Calculated properties

1. Mn2IrGe in F-43m, (110) surface, 6.2 Å film: r2SCAN average DOS within approximately ±0.2 eV of the Fermi level 0.438 states/eV per atom, spin polarization ratio near the Fermi energy 17.58 %, largest local spin magnetic moment μ_spin 3.898 μB
2. Co2NiSi6 in Immm, (100) surface, 7.5 Å film: PBEsol average DOS within approximately ±0.2 eV of the Fermi level 0.514 states/eV per atom
3. AgCuAl2, (110)-oriented film, about 8 Å thick, with Ni for the outermost Ag: LDA (remark: doubtful) average DOS within approximately ±0.2 eV of the Fermi level 0.374 states/eV per atom
4. ScGe in Cmcm, (010) facet, 5.1 Å film: PBE average DOS within approximately ±0.2 eV of the Fermi level 0.804 states/eV per atom
5. IrCuGe2 in Pnnm, (010) surface, 6.6 Å film: PW91 average DOS within approximately ±0.2 eV of the Fermi level 0.582 states/eV per atom
6. ordered Ga0.2Al0.8, (001)-oriented film, about 12 Å thick ({311} on the underlying cubic axes), with Tl for the outermost Al: optB88-vdW average DOS within approximately ±0.2 eV of the Fermi level 0.372 states/eV per atom
7. VPtNi in Pmmm, (110) facet, 6.4 Å film: PBEsol average DOS within approximately ±0.2 eV of the Fermi level 0.812 states/eV per atom
8. CoRuAl2 in P4/mmm: RPBE average DOS within approximately ±0.2 eV of the Fermi level 0.548 states/eV per atom, ⟨vF⟩ 3.953 10⁵ m/s
9. Na2Au in I4/mcm, (101) facet, 10.9 Å film: PBEsol average DOS within approximately ±0.2 eV of the Fermi level 0.315 states/eV per atom
10. ordered Ta0.5Nb0.5P in Pmm2, (010) facet, 11.6 Å film: PBEsol average DOS within approximately ±0.2 eV of the Fermi level 0.459 states/eV per atom
11. CoFe, (010)-oriented film, about 10 Å thick ({110} on the underlying cubic axes), with Mn for the outermost Fe: PBEsol average DOS within approximately ±0.2 eV of the Fermi level 1.024 states/eV per atom, spin polarization ratio near the Fermi energy -40.44 %, largest local spin magnetic moment μ_spin 3.053 μB
12. HfWVC3 in P3m1, (11-20) surface, 4.7 Å film: PBEsol average DOS within approximately ±0.2 eV of the Fermi level 0.545 states/eV per atom
13. NiCu3 in C2/m, (010) facet, 7.5 Å film: PBEsol (remark: doubtful) average DOS within approximately ±0.2 eV of the Fermi level 0.459 states/eV per atom
14. NiMn in R-3m, (10-10) facet, 6.3 Å film: PBE (remark: doubtful) average DOS within approximately ±0.2 eV of the Fermi level 1.738 states/eV per atom
15. Pt3SSe5 in Cm: optB86b-vdW average DOS within approximately ±0.2 eV of the Fermi level 0.200 states/eV per atom
16. PdSn in Pnma: r2SCAN average DOS within approximately ±0.2 eV of the Fermi level 0.225 states/eV per atom